First-principles data

Calculations on N₄TiZr₂ [Pnma, #62] with HSEsol yield a volume of 11.2 Å³/atom.
With r²SCAN+rVV10, we obtain for Pt₂Se₄Zr [I4₁/a, #88] a volume of 20.6 Å³/atom.